Calculated properties

single Rh_ad on bare, dimerized Ge(100) (buckled, p(2×2)), including reactive configurations with the surface by r2SCAN+rVV10 (remark: this method missed its lab check; an atom lies within the surface; it reacts with the surface, and a lower structure may well be missing) → binding energy against the free atom (positive if bound) 4.75 eV
tetragonal GeSi3 [P-4m2], interstitial Ta, ordered phase of the alloy by HSE (remark: a lower state may be missing; this method missed its lab check on levels) → zero phonon line (hole capture at charge 0) 0.50 eV, relaxation energy (hole capture at charge 0) 0.08 eV, emission peak if radiative (hole capture at charge 0) 0.42 eV, emission width at 300 K (hole capture at charge 0) 0.15 eV
diamond cubic silicon, Sb-C pair (Sb_Si–C_i), charge 0, spin 1/2, about Cs symmetry, nucleus: Si with 1 C at 1.77 Å and 2 Si at 2.29 Å, with the most spin by PBEsol on HSE06 geometries → net spin on the atom (in its Voronoi cell) 0.263 electrons
overall reaction IrF6(g) + (3/2) N2H4(g) = Ir(s) + (3/2) N2(g) + 6 HF(g) by ωB97M(2) with measured sublimation enthalpies (remark: the same calculation in ωB97M-V missed its lab check) → reaction enthalpy at 298 K -8.46 eV
amorphous indium-gallium oxide (1:1 In:Ga), In atom (neighbours O at 2.14, 2.15, 2.16, 2.18, 2.18 and 2.23 Å; nearest metal Ga at 3.04 Å; 4.71 Å from the defect) at an O vacancy (charge +1; the missing O was bonded to 2 In and 1 Ga; nearest metals Ga at 1.7 Å, In at 1.9 Å, In at 2.7 Å, Ga at 3.1 Å and Ga at 3.3 Å) by HSE06 on r2SCAN geometries (remark: a learned potential made the glass; this form is never the stable one in HSE06) → net s spin on the atom (in its PAW sphere) 0.002 electrons, net p spin on the atom (in its PAW sphere) 0.002 electrons, net d spin on the atom (in its PAW sphere) 0.001 electrons
Zr_Al in IrAl(110) (Al/Ir-terminated, site depth 2.2 Å) by RPBE on rescaled rev-vdW-DF2 geometries (remark: the same calculation in rev-vdW-DF2 missed its lab check on pure metals) → substitution energy (Zr taken from solid Zr, Al returned to solid Al) 0.30 eV, segregation energy (from the like site 4.4 Å deep, negative if this site is favored) -0.36 eV
hexagonal rhenium [P63/mmc], slip by 1/3[1-100] on (0001) by LDA on r2SCAN geometries (remark: not checked against measurements) → unstable stacking fault energy (relaxed only along the normal) 762 mJ/m², fault energy after the whole slip (relaxed only along the normal) 230 mJ/m²
rutile titanium dioxide [P42/mnm], interstitial Cu, at the chemical-potential limit giving the lowest formation energy, Δμ(Cu) = 0 eV (elemental reference) by r2SCAN with HSE06 band edges (remark: a lower state may be missing; not checked against measurements) → formation energy with Fermi level at valence band top (charge +3) -3.91 eV, formation energy with Fermi level at valence band top (charge +2) -2.81 eV, formation energy with Fermi level at valence band top (charge +1) -0.62 eV, formation energy with Fermi level in mid gap 0.57 eV
clean Ru(0001) surface, C atom (in C8H20N2Si; bonded to 3 H and C; C-C 1.53 Å; one of 3 alike) of reacted SiH2(NHtBu)2 (split into C8H21N2Si (on Ru) and H (on Ru)), coverage 0.63 × 10¹⁴ cm⁻² by RPBE ΔSCF on r2SCAN+rVV10 geometries (remark: not checked against measurements; other products may be lower; a charge-transfer final state, so the main line may lie higher) → core-level C 1s binding-energy shift (relative to C bonded to 3 H and C in gaseous SiH2(NHtBu)2, after adding the adsorbate-free surface's work function) -0.44 eV
gaseous CF2=CFCH=CH2, name: 1,1,2-trifluoro-1,3-butadiene by r2SCAN-D4//ωB97X-D3(BJ) → adiabatic ionization energy 8.53 eV
Mo(110)/ZrN(001)/Mo(110) stack (bcc Mo, 4 atomic planes of rocksalt ZrN), written from the bottom layer up, lattice-matched with 6:4:6 surface cells, strains up to 2%, close-packed rows misoriented by 11° at the lower interface and 11° at the upper by RPBE (remark: the same calculation in r2SCAN missed its lab check; an idealized interface) → work of adhesion (between the ZrN and the upper Mo) 1.81 J/m²
amorphous mixed oxide of indium, gallium and zinc in the atomic proportions 4:1:1, O atom (bonded to 3 In and 1 Zn at 2.08 to 2.21 Å), quenched, defect-free, sample ID 3 by LAK on r2SCAN geometries (remark: such values missed their lab check; a learned potential made the glass) → quadrupole coupling C_Q of ¹⁷O 2.25 MHz